Computed values

Crystal  Space group  Case  Method  Remark  Result  expt.
hexagonal Li3P  P63/mmc  +2% biaxial strain in the (11-20) plane, other dimensions held  PBE  -  harmonic mean of the directional hole effective masses 0.593 m0  -
zinc-blende GaP  F4̄3m  -  LDA  -  harmonic mean of the directional hole effective masses 0.201 m0  hole mass 0.6 m_e (cubic)
zinc-blende SiC  -  ε_[110] = +1.6%, uniaxial  PBEsol  -  harmonic mean of the directional hole effective masses 0.490 m0; total energy per atom referenced to zero strain 3.344 meV atom⁻¹; uniaxial stress σ (positive in tension) 6.969 GPa  unstrained SiC (3C, F-43m): hole mass 0.45 m_e
delafossite YCuO2  R-3m  -  PBE+U  doubtful  harmonic mean of the directional hole effective masses 2.857 m0  -